First-principles data

r2SCAN+rVV10 run on P42/nmc tetragonal ZrO2 containing 6.25% germanium on the metal sites, epitaxial constraint: polar phase (111), biaxial strain +3%, orientation of lowest energy for this phase, 1 SQS, Zr30Ge2O64 (remark: the tetragonal cell is distorted, and is tetragonal only on average) finished: average Bader charge of Ge = 2.48 e, average Bader charge of Zr = 2.69 e, average Bader charge of O = -1.34 e
r2SCAN+rVV10 run on P21/c monoclinic phase of Hf0.5Zr0.5O2 with Ge dopants occupying 6.25% of cation sites, epitaxial constraint: polar phase (001), biaxial strain -3%, orientation of lowest energy for this phase, 1 SQS, Hf15Zr15Ge2O64 finished: average Bader charge of Ge = 2.54 e, average Bader charge of Hf = 2.71 e, average Bader charge of Zr = 2.67 e, average Bader charge of O = -1.34 e